Simulation summary

We ran transition-state theory on optB88-vdW//r2SCAN+rVV10 on the reaction [C2H2N3]* + HfCl4 → Cl* + [C2H2N3]HfCl3 at a full inhibitor layer of 1,2,4-triazole (bound by triazole + OH* → C2H2N3* + H2O; 3.4 per nm²) on non-crystalline SiO₂ with 4.1 surface OH groups per square nanometer (A = 1.45 nm², P = 10 Pa) (remark: not checked against measurements; one patch of a glass that a learned potential made; the slab has a lower form; with estimated vibrations) and found that its activation energy from the local Arrhenius slope for gaseous product desorption at 250 °C is 1.10 eV and its base-10 logarithm of the product desorption rate constant in s⁻¹ at 250 °C is 8.5.